First-principles data

- Rb2BaP4O12 (space group I-4): r²SCAN gap slope with pressure 114 meV/GPa, calculated gap slope with log volume -2.62 eV, calculated least direct gap slope with log volume -2.27 eV, hydrostatic bulk modulus 23.1 GPa
- Ba5P8 (space group C2/m, no. 12): r²SCAN+rVV10 gap slope with pressure 61.5 meV/GPa, calculated gap slope with log volume -2.65 eV, calculated least direct gap slope with log volume 1.98 eV, hydrostatic bulk modulus 43.0 GPa
- In2PaTaO8 (space group Cmmm): r²SCAN mean Bader charge (In) 2.03 e, mean Bader charge (Pa) 2.99 e, mean Bader charge (Ta) 3.04 e, mean Bader charge (O) -1.26 e
- Y2SnSe (space group I41/amd, no. 141): r²SCAN+rVV10 energy of formation -1.50 eV/atom
- Rb3CeF6 (space group Fm-3m, no. 225): r²SCAN+U density 3.58 g/cm³
- Rb3TlZn2F8 (space group P-3m1, no. 164): r²SCAN volume 20.1 Å³/atom
- Ba3AuAs (space group C2/m, no. 12): r²SCAN+rVV10 states at the Fermi level 0.60 per eV per atom
- MgCoRh2C (space group P4/mmm, no. 123): r²SCAN elastic constant (C11) 401 GPa, elastic constant (C12) 126 GPa, elastic constant (C13) 111 GPa, elastic constant (C33) 301 GPa, elastic constant (C44) 73.9 GPa, elastic constant (C66) 104 GPa
- NaErSe2 (space group R-3m, no. 166): r²SCAN elastic constant (C11) 100 GPa, elastic constant (C12) 24.9 GPa, elastic constant (C13) 22.1 GPa, elastic constant (C33) 64.0 GPa, elastic constant (C44) 25.0 GPa, elastic constant (C14) 5.4 GPa
- Mg2Mn3O8 (space group R-3m, no. 166): r²SCAN+U shifted to the HSE06 gap refractive index at long wavelengths 2.27, electronic permittivity 5.13, refractive index at 589 nm 2.38, birefringence at long wavelengths 0.142, birefringence at 589 nm 0.158, Abbe number 15
- GdSi (space group Pnma): r²SCAN reflectance (450 nm) 44 %, reflectance (550 nm) 42 %, reflectance (633 nm) 43 %, reflectance (650 nm) 43 %
- CuP3O9 (space group Cc, no. 9): r²SCAN energy of formation -1.92 eV/atom
- Cs2K2OCl2 (space group I4/mmm, no. 139): r²SCAN + SOC valence spin splitting 0.00 meV, valence spin splitting coefficient α 0.00 eV Å, conduction spin splitting 0.00 meV, conduction spin splitting coefficient α 0.00 eV Å
- RbTl2NpF8 (space group I-4m2, no. 119): r²SCAN+U volume 19.0 Å³/atom
- RbAlTi2O6 (space group C2/c, no. 15): r²SCAN electrons per atom (filled shells, O 2p) 5.0, band centre from the valence band top (filled shells, O 2p) -1.96 eV
- C9H12O5 (space group P-1, no. 2): r²SCAN+rVV10 shifted to the HSE06 gap refractive index at long wavelengths 1.61, electronic permittivity 2.59, refractive index at 589 nm 1.62, birefringence at long wavelengths 0.101, birefringence at 589 nm 0.106, Abbe number 67